Simulation summary

compound	symmetry	system	method	mean density of states in a window of roughly ±0.4 eV centred on EF [states/eV per atom]
BaIrP	P2₁3	C_{P} center, substitution level 1/16	DFT-PBEsol	0.350
WMo2SnS8	P3m1	-	OFR2	0.071